Computed values

formula; symmetry; functional; result
CoNiAlSi₂; No. 156; DFT (r2SCAN); magnetic moment 0.00 μB per atom
BaTa2O6; Pmma; DFT (r2SCAN); electronic permittivity by r2SCAN 4.63
BeAl₂Si₃₄C₃₆; No. 8; DFT (r2SCAN); volume 10.3 Å³ per atom
Cs₃Ga₂AlTe₆; No. 15; r2SCAN+rVV10; formation energy -0.91 eV per atom